PBEsol run on Ta4Ti4SiGe3 (Amm2), (100) biaxial strain, ε = -1.2% (remark: without LO-TO splitting) finished: maximum zone-center phonon frequency (no LO-TO splitting) = 386 1/cm
PBEsol run on ScGaAl2N4 (Cmmm), +1.5% uniaxial strain along [100] finished: lowest ω_opt(Γ) (< 0 if imaginary) = 162.9 1/cm
WC run on CsRb3Se2 (P-4m2), on the lattice of CsRb3S2 finished: lowest ω_opt(Γ) (< 0 if imaginary) = 52.06 1/cm
HSE06 run on HgZnCd2Be2S6 (Cm) finished: theoretical band-gap energy = 2.37 eV
r2SCAN+D3(BJ)-ATM run on La2SeSO6Cl2 (Pm) finished: theoretical band-gap energy = 4.37 eV
WC run on tungsten titanium silicide (WTiSi) (Pmmn), in the WMoSi lattice finished: mean density of states in a window of roughly ±0.2 eV centred on E_F = 0.569 states/eV per atom
MS1 run on indium vanadium oxide (InVO4) (I41/a) finished: theoretical direct gap E_g,dir = 2.082 eV
r2SCAN+rVV10 run on 2H-MoTe2 (P63/mmc) finished: lowest ω_opt(Γ) (< 0 if imaginary) = 23.58 1/cm
r2SCAN run on Ti3SnC (Pm-3m) (remark: without LO-TO splitting) finished: maximum zone-center phonon frequency (no LO-TO splitting) = 615 1/cm
r2SCAN run on manganese nickel tin nitride (MnNi5Sn2N2) (I4/mmm) (remark: doubtful: the cell and its end members may not have kept one structure) finished: alloy formation enthalpy from the Pm-3m parent compounds Mn3SnN and Ni3SnN = -36.24 meV atom⁻¹
PBEsol run on HfZr2Rh (P4/mmm) finished: formation energy per atom = -0.41 eV per atom
PBEsol run on CaLaPd2As2 (P-3m1) finished: elastic constant C44 = 34.48 GPa, polarization-averaged intraband plasma energy = 3.590 eV, bare in-plane plasma frequency ω_p,ab = 4.355 eV, unscreened plasma frequency along c = 0.853 eV, ⟨ρλ⟩ (orientational average) = 25.19 10⁻¹⁶ Ω m², in-plane ρλ product = 17.09 10⁻¹⁶ Ω m²